DFT results

Calculations on B at the Σ = 5 (210)[001] symmetric tilt grain boundary in bcc W (substituting for W, 1.11 solute atoms per nm²) with r2SCAN (remark: the solute changed the boundary's structure) yield a nearest-neighbour B–W spacing (minimum) of 2.30 angstrom, a q_Bader(B solute) of -1.19 e and a GB expansion along the plane normal, referenced to the clean GB of -0.08 angstrom.